{"compound": "Gd2Si2O7", "space_group": "P-1", "system": "(001) surface, ending in O over O and O", "method": "r²SCAN", "surface relaxation Δz of the outer O atoms (relative to the slab center, outward positive) [Å]": -0.42}
{"compound": "monoclinic vanadium diarsenide (VAs2)", "space_group": "C2/m", "system": "(10-1) face, As termination above As and V", "method": "r²SCAN", "surface relaxation Δz of the outer As atoms (relative to the slab center, outward positive) [Å]": -0.10}